Formula, Symmetry, Theory, Result
RbSbS₃, "P2₁, No. 4", r2SCAN+rVV10, electron effective mass m* 0.80 mₑ
ordered AgIn₀.₅Ga₁.₅, "R-3m, No. 166", r²SCAN, width of the energy range where the principal components of Re ε differ in sign 0.00 eV; average interband ε₂ between 800 and 2500 nm 74
ordered Sn₀.₈Ge₀.₂Te, "I4, No. 79", r2SCAN+rVV10, number of electrons in occupied 5s states per Sn atom 1.9; normalized first moment of the occupied Sn 5s projected density of states about the VBM -6.46 eV; number of electrons in occupied 5p states per Sn atom 2.0; number of electrons in occupied 4s states per Ge atom 1.9; normalized first moment of the occupied Ge 4s projected density of states about the VBM -7.70 eV; number of electrons in occupied 4p states per Ge atom 2.1
Ni₆BAs₂, "P-62m, No. 189", r²SCAN, number of electrons in occupied 3d states per Ni atom 8.8; DOS-weighted average of E − EF over occupied Ni 3d states -2.42 eV; number of electrons in occupied 2p states per B atom 2.8; DOS-weighted average of E − EF over occupied B 2p states -4.86 eV; number of electrons in occupied 4s states per As atom 1.6; DOS-weighted average of E − EF over occupied As 4s states -12.91 eV
Ba₈Au₃In₂, "Cmmm, No. 65", r²SCAN, number of electrons in occupied 5p states per Ba atom 6.0; DOS-weighted average of E − EF over occupied Ba 5p states -14.48 eV; number of electrons in occupied 5d states per Au atom 9.9; DOS-weighted average of E − EF over occupied Au 5d states -4.58 eV; number of electrons in occupied 5s states per In atom 1.7; DOS-weighted average of E − EF over occupied In 5s states -4.97 eV
Hf₄VIn₃, "P4/mmm, No. 123", r²SCAN, formation energy -0.2 eV atom⁻¹
MgCr₂F₁₂, "P-1, No. 2", r2SCAN+U+rVV10, electron m* at 14° relative to [1−11] 7.1 mₑ; conduction-band effective mass at 27° to the b direction 9.2 mₑ; electron m* at 21° relative to [11−1] 17 mₑ
tetragonal Mo5Si3, I4/mcm, r²SCAN, reflectivity (450 nm) 57 %; reflectivity (550 nm) 52 %; reflectivity (633 nm) 55 %; reflectivity (650 nm) 55 %